First-principles data

| crystal | space group | theory | calculated smallest direct gap [eV] |
|---|---|---|---|
| Cd₃HgZn₂Se₆ | Cm | HSE06@PBE | 1.166 |